Calculated properties

* hexagonal Zn4Al2O7 (space group P63/mmc, #194): r²SCAN incompressibility 179 GPa
* Zr2P (space group P-62m): r²SCAN shear modulus 79 GPa, Young's modulus 201 GPa